DFT results

With rev-vdW-DF2, we obtain for Mn$_{2}$(CO)$_{10}$(cr) (molecular crystal, space group C2/c, 2 formula units per primitive cell) an average length of the Mn–C bonds of 1.831 Å, a mean Mn-Mn bond length of 2.926 Å, a closest approach of oxygen and carbon atoms in different molecules of 3.08 Å, a shortest intermolecular O···O distance of 2.98 Å, a shortest intermolecular C···C distance of 3.62 Å and a closest approach of manganese and oxygen atoms in different molecules of 4.03 Å. With rev-vdW-DF2, we obtain for Mn(CO)₅H in solid form (molecular crystal, SG C2/c, 4 f.u./primitive cell) an average length of the Mn–C bonds of 1.831 Å, a shortest intermolecular H···H distance of 2.25 Å, a closest approach of oxygen and carbon atoms in different molecules of 3.15 Å, a shortest intermolecular O···O distance of 3.06 Å and a closest approach of manganese and oxygen atoms in different molecules of 3.91 Å.